According to r2SCAN, fluorine in an interstitial position adjacent to a phosphorus atom occupying a silicon lattice site in 4H-silicon carbide (4H polytype, 0 charge state, Si site with 4 C neighbors at 1.88–1.89 Å) (remark: such values missed their lab check) has a C 1s EB(defective) − EB(pristine) in the initial-state picture for an atom 2.8 Å from the defect centre of -0.18 eV, a C 1s EB(defective) − EB(pristine) in the initial-state picture for an atom 2.9 Å from the defect centre of 0.89 eV, a Si 2p EB(defective) − EB(pristine) in the initial-state picture for an atom 3.1 Å from the defect centre of 0.11 eV, a mean initial-state C 1s binding energy shift of 2 atoms at 3.3 Å from the defect centre, relative to the pristine crystal of -0.46 eV and a Si 2p EB(defective) − EB(pristine) in the initial-state picture for an atom 4.0 Å from the defect centre of 0.19 eV.